Calculated properties

The band of the O-H stretch of hydrogen-bonded OH bonded to Si (the higher in wavenumber of 2 such; one mode per cell) at the reacting site before the step Ge-O-H* + Hf(NMe2)4 → Ge-O-Hf(NMe2)3* + HNMe2 (earlier: GeCl4 binds at O-H and loses Cl as HCl, then H2O replaces the grafted group's Cl with OH, releasing HCl (three times)) on α-cristobalite SiO$_2$(101) surface with 4.9 single silanol groups per nm² (1.6 nm² cell) was studied in PBEsol (remark: such values missed their lab check in r2SCAN+rVV10), where its harmonic vibrational frequency equals 3318 cm^-1.

Within r2SCAN+rVV10, the band of the O-H stretch of hydrogen-bonded OH bonded to two Zr (2 modes per cell) at the reacting site before the step O-H* + HfCl4 → O-HfCl3* + HCl on hydroxylated (001) surface of monoclinic ZrO$_2$ with 7.5 bridging OH groups per nm² (1.1 nm² cell) (remark: such values missed their lab check in r2SCAN+rVV10) is found to have an intensity-weighted harmonic frequency ΣI_iω_i/ΣI_i of 3542 cm^-1 and a harmonic band position after H → D exchange of 2578 cm^-1.

Within r2SCAN+rVV10, the band of the Ga-O stretch of OH bonded to Ga (one mode per cell) at the reacting site before the step O-AlCl2* + H2O → O-AlCl(OH)* + HCl (earlier: AlCl3 monomer binds at O-H and loses Cl as HCl) on amorphous InGaZnO$_4$ surface with 6.9 OH groups per nm² (1.2 nm² cell) (remark: such values missed their lab check in r2SCAN+rVV10; one small patch, and a learned potential made the glass) is found to have a harmonic vibrational frequency of 628 cm^-1.

The band of the skeletal bend at C bonded to three C, Pt and Ru (mixed with the rock of CH2 bonded to C and Ru; skeletal bend at CH bonded to two C and Pt; the 4th highest in wavenumber of 4 such; one mode per cell) at the reacting site after the step Pt(MeCp)Me3 → C9H15Pt* + H* (Pt(MeCp)Me3 dissociates at a C-H bond of the ring's methyl) on (2×2)-O/Ru(0001), 0.25 ML in hcp hollow sites (1.0 nm² cell) was studied in PBEsol (remark: such values missed their lab check in r2SCAN+rVV10; the product may have lower forms), where its harmonic vibrational frequency equals 396 cm^-1.

Within r2SCAN, a defect pair of substitutional Mn on the Ga site and substitutional B on the Ga site in alpha-gallium nitride (charge +1, C1 symmetry, local vibrational mode: the 4th highest of 10, mostly of atoms other than the defect's B, in a phonon gap) (remark: its lab check passed, but had no case like this) is found to have a harmonic frequency of 523 cm^-1.

The band of the antisymmetric Si-C stretch of CH3 bonded to Si (mixed with the rock of CH3 bonded to Si; one mode per cell) at the reacting site after the step O-H* + SiMe2(NMe2)2 → O-SiMe2(NMe2)* + HNMe2 on hydroxylated α-Al$_2$O$_3$(0001) surface with 15.3 bridging OH groups per nm² (1.4 nm² cell) was studied in rev-vdW-DF2 (remark: such values missed their lab check in r2SCAN+rVV10; the product may have lower forms), where its harmonic vibrational frequency equals 651 cm^-1.

Within rev-vdW-DF2, the band of the antisymmetric C-H stretch of CH3 bonded to Si (4 modes per cell) at the reacting site after the step SiMe3Cl → SiMe3* + Cl* on TiN(100), clean surface (1.2 nm² cell) (remark: such values missed their lab check in r2SCAN+rVV10; the product may have lower forms) is found to have an intensity-weighted harmonic frequency ΣI_iω_i/ΣI_i of 2990 cm^-1.

The band of the rock of CH3 bonded to Ir (mixed with the rock of CH3 bonded to Ga; 2 modes per cell) at the reacting site after the step GaMe3 → GaMe2* + Me* on bare Ir(111) surface (1.0 nm² cell) was studied in rev-vdW-DF2 (remark: such values missed their lab check in r2SCAN+rVV10; the product may have lower forms), where its intensity-weighted harmonic frequency ΣI_iω_i/ΣI_i equals 741 cm^-1.